formula	symmetry	system	method	result
HgSn2Pb2S5	Cm	biaxially strained by +1.5% in the (010) plane	DFT (PBEsol)	E(ε) − E(0) 3.536 meV/atom; ⟨σ∥⟩ (tension positive) 1.487 GPa
BiNiHf	F-43m	biaxially strained by -3% in the (110) plane	SevenNet-0 (machine-learned potential)	E(ε) − E(0) 13.25 meV/atom; ⟨σ∥⟩ (tension positive) -3.853 GPa
AlBAs2	P-4m2	biaxially strained by +1% in the (001) plane, cell otherwise fixed	DFT (r2SCAN)	E(ε) − E(0) 2.413 meV/atom; ⟨σ∥⟩ (tension positive) 2.111 GPa
SnGe7C2	I-4m2	+2% biaxial strain in the (100) plane	r²SCAN+D3(BJ)	E(ε) − E(0) 7.895 meV/atom; ⟨σ∥⟩ (tension positive) 3.298 GPa
PbAlO3	P-31m	under uniaxial strain of -1% in the [11-20] direction	PET-OMat-S (machine-learned potential)	E(ε) − E(0) 0.779 meV/atom; longitudinal stress in uniaxial tension (+) or compression (−) -1.582 GPa
ordered Mg0.25Cd0.25Zn0.5Te0.25Se0.75	Cm	[010], [001] shear strain component = +2.25%	PET-MAD-S 1.6+D3(BJ) (machine-learned potential)	E(ε) − E(0) 0.884 meV/atom; shear stress σs 0.501 GPa
HfZr2SiC4	P3m1	-0.75% biaxial strain in the (11-20) plane	DFT (r2SCAN)	E(ε) − E(0) 1.366 meV/atom; ⟨σ∥⟩ (tension positive) -1.944 GPa
SnCdCuAgSeS3	P1	biaxially strained by +3% in the (010) plane, cell otherwise fixed	DFT (r2SCAN)	E(ε) − E(0) 16.71 meV/atom; ⟨σ∥⟩ (tension positive) 3.543 GPa